Calculated properties

| compound | system | method | remark | result |
|---|---|---|---|---|
| hydroxylated (101) face of α-cristobalite SiO2 with 4.9 OH nm⁻² present as single silanols | band of the Si-O stretch of OH bonded to Si (mixed with the motion of the slab's own bonds; 2 modes per cell) at the reacting site before the step Hf-O-H* + SiCl4 → Hf-O-SiCl3* + HCl (earlier: HfCl4 binds at O-H and loses Cl as HCl, then H2O replaces the grafted group's Cl with OH, releasing HCl (three times)), cell area 1.6 nm² | r²SCAN+rVV10 | - | mean internuclear distance r of the bonds taking part in the stretch 1.615 angstrom; longitudinal Cartesian force constant between the bonded atoms 28.1 eV/Å²; share of the assigned vibration in the band 63 % |
| otherwise H-terminated Si(110) | band of the P-H stretch of PH2 bonded to Si (2 modes per cell) at the reacting site after the step PH3(g) → PH2* + H* (at two bonded surface atoms (bare Si and bare Si)), cell area 1.3 nm² | DFT-PBEsol | the product may have lower forms | mean internuclear distance r of the bonds taking part in the stretch 1.437 angstrom |
| β-Si3N4(0001) with 6.0 NH2 and 6.0 NH per nm² | band of the antisymmetric N-H stretch of NH2 bonded to Si (2 modes per cell) at the reacting site after the step N-MoF5* + NH3 → N-MoF4(NH2)* + HF (earlier: MoF6 binds at N-H and loses F as HF; one surface proton had also moved), 1.5 nm² cell | rev-vdW-DF2 | the product may have lower forms | mean internuclear distance r of the bonds taking part in the stretch 1.020 angstrom |
| surface-hydroxylated α-Al2O3(0001) with bridge-bonded OH at an areal density of 15.3 nm⁻² | band of the antisymmetric C-H stretch of CH3 bonded to Si (4 modes per cell) at the reacting site after the step O-H* + SiMe2(NMe2)2 → O-SiMe2(NMe2)* + HNMe2, cell area 1.4 nm² | rev-vdW-DF2 | the product may have lower forms | mean internuclear distance r of the bonds taking part in the stretch 1.103 angstrom |
| clean Si0.25Ge0.75(001)-2×1 | band of the Si-H stretch of SiH bonded to two Ge and Si (one mode per cell) at the reacting site after the step SiH4(g) → SiH3* + H* (at the two atoms of one dimer (bare Si and bare Si)), cell area 2.5 nm² | rev-vdW-DF2 | the product may have lower forms | mean internuclear distance r of the bonds taking part in the stretch 1.508 angstrom |